Tl2PbHfSe4 [C2/c], neutral vacancy on the Pb sublattice, 32-atom host supercell; DFT (r2SCAN); average outward displacement of the defect's nearest neighbors -0.002 Å; maximum atomic displacement in the host lattice 0.301 Å
V2MoCo [Fm-3m], neutral vacancy on the Co sublattice, 32-atom host supercell; DFT (r2SCAN); average outward displacement of the defect's nearest neighbors -0.029 Å; maximum atomic displacement in the host lattice 0.029 Å